Simulation summary

Task: estimate the r2SCAN result for YNi3ZnB (P6/mmm).
Answer: avg. Bader vol. (Y) 14.5 Å³, avg. Bader vol. (Ni) 13.3 Å³, avg. Bader vol. (Zn) 14.0 Å³ and avg. Bader vol. (B) 7.9 Å³

Q: What does r2SCAN give for AgS (P63/mmc)?
A: The avg. Bader vol. (Ag) is 21.4 Å³ and the avg. Bader vol. (S) is 22.8 Å³.

Task: estimate the r2SCAN+rVV10 result for C10H17ON (P1).
Answer: avg. Bader vol. (C) 8.0 Å³, avg. Bader vol. (H) 6.5 Å³, avg. Bader vol. (O) 15.5 Å³ and avg. Bader vol. (N) 22.7 Å³

Task: estimate the r2SCAN result for Ta2Nb2In (C2/m).
Answer: avg. Bader vol. (Ta) 18.4 Å³, avg. Bader vol. (Nb) 18.0 Å³ and avg. Bader vol. (In) 21.1 Å³

Q: What does r2SCAN+U give for NiV2Te2O10 (P-1)?
A: The avg. Bader vol. (Ni) is 8.8 Å³, the avg. Bader vol. (V) is 6.5 Å³, the avg. Bader vol. (Te) is 16.2 Å³ and the avg. Bader vol. (O) is 12.5 Å³.

Task: estimate the r2SCAN result for Y3Fe2Co7 (R-3m).
Answer: avg. Bader vol. (Y) 14.6 Å³, avg. Bader vol. (Fe) 13.5 Å³ and avg. Bader vol. (Co) 15.4 Å³

Q: What does r2SCAN give for Y2Mg3Ga2 (C2/m)?
A: The avg. Bader vol. (Y) is 18.9 Å³, the avg. Bader vol. (Mg) is 16.7 Å³ and the avg. Bader vol. (Ga) is 37.8 Å³.

Task: estimate the r2SCAN result for Sr2ZnF6 (P21/c).
Answer: avg. Bader vol. (Sr) 16.4 Å³, avg. Bader vol. (Zn) 8.2 Å³ and avg. Bader vol. (F) 15.3 Å³

Task: estimate the r2SCAN result for ScMn3B2 (P6/mmm).
Answer: avg. Bader vol. (Sc) 10.9 Å³, avg. Bader vol. (Mn) 12.1 Å³ and avg. Bader vol. (B) 10.6 Å³

Task: estimate the r2SCAN result for LaScCu2 (P4/mmm).
Answer: avg. Bader vol. (La) 23.9 Å³, avg. Bader vol. (Sc) 11.7 Å³ and avg. Bader vol. (Cu) 22.5 Å³

Q: What does r2SCAN+rVV10 give for K3Bi3SnS8 (R-3m)?
A: The avg. Bader vol. (K) is 21.4 Å³, the avg. Bader vol. (Bi) is 22.2 Å³, the avg. Bader vol. (Sn) is 14.9 Å³ and the avg. Bader vol. (S) is 32.0 Å³.

Task: estimate the r2SCAN result for Sc2Ge2O7 (Fd-3m).
Answer: avg. Bader vol. (Sc) 8.6 Å³, avg. Bader vol. (Ge) 5.9 Å³ and avg. Bader vol. (O) 11.7 Å³

Q: What does r2SCAN give for W2Cr (I4/mmm)?
A: The avg. Bader vol. (W) is 16.3 Å³ and the avg. Bader vol. (Cr) is 10.9 Å³.

Task: estimate the r2SCAN result for Ca2Rh3GaGe4 (P-4m2).
Answer: avg. Bader vol. (Ca) 13.5 Å³, avg. Bader vol. (Rh) 21.6 Å³, avg. Bader vol. (Ga) 16.5 Å³ and avg. Bader vol. (Ge) 18.4 Å³

Q: What does r2SCAN give for Co3NiSb12 (R-3)?
A: The avg. Bader vol. (Co) is 13.7 Å³, the avg. Bader vol. (Ni) is 14.1 Å³ and the avg. Bader vol. (Sb) is 26.6 Å³.

Task: estimate the r2SCAN+rVV10 result for CsLiUTe3 (Cmcm).
Answer: avg. Bader vol. (Cs) 39.3 Å³, avg. Bader vol. (Li) 3.8 Å³, avg. Bader vol. (U) 23.2 Å³ and avg. Bader vol. (Te) 50.0 Å³

Q: What does r2SCAN+U give for Rb3CeNb2O8 (P-3m1)?
A: The avg. Bader vol. (Rb) is 26.4 Å³, the avg. Bader vol. (Ce) is 18.2 Å³, the avg. Bader vol. (Nb) is 11.8 Å³ and the avg. Bader vol. (O) is 19.3 Å³.

Q: What does r2SCAN+rVV10 give for RbAuBrCl2 (C2/m)?
A: The avg. Bader vol. (Rb) is 28.7 Å³, the avg. Bader vol. (Au) is 21.8 Å³, the avg. Bader vol. (Br) is 36.9 Å³ and the avg. Bader vol. (Cl) is 29.5 Å³.

Q: What does r2SCAN+rVV10 give for NaHf2Te4 (P2/m)?
A: The avg. Bader vol. (Na) is 9.7 Å³, the avg. Bader vol. (Hf) is 15.2 Å³ and the avg. Bader vol. (Te) is 43.0 Å³.

Task: estimate the r2SCAN+U result for Cs4PbNp3O12 (Im-3m).
Answer: avg. Bader vol. (Cs) 28.8 Å³, avg. Bader vol. (Pb) 20.7 Å³, avg. Bader vol. (Np) 14.3 Å³ and avg. Bader vol. (O) 14.1 Å³

Q: What does r2SCAN give for Mg5GaAl2 (Cmcm)?
A: The avg. Bader vol. (Mg) is 9.9 Å³, the avg. Bader vol. (Ga) is 30.4 Å³ and the avg. Bader vol. (Al) is 39.7 Å³.

Task: estimate the r2SCAN+rVV10 result for BaYCuTeS2 (Cmcm).
Answer: avg. Bader vol. (Ba) 27.7 Å³, avg. Bader vol. (Y) 14.9 Å³, avg. Bader vol. (Cu) 14.2 Å³, avg. Bader vol. (Te) 39.6 Å³ and avg. Bader vol. (S) 32.4 Å³

Task: estimate the r2SCAN result for Sc4Zr9Zn11 (Cmmm).
Answer: avg. Bader vol. (Sc) 13.2 Å³, avg. Bader vol. (Zr) 18.1 Å³ and avg. Bader vol. (Zn) 21.5 Å³

Q: What does r2SCAN give for PdPtAl2 (Fm-3m)?
A: The avg. Bader vol. (Pd) is 19.8 Å³, the avg. Bader vol. (Pt) is 26.1 Å³ and the avg. Bader vol. (Al) is 5.6 Å³.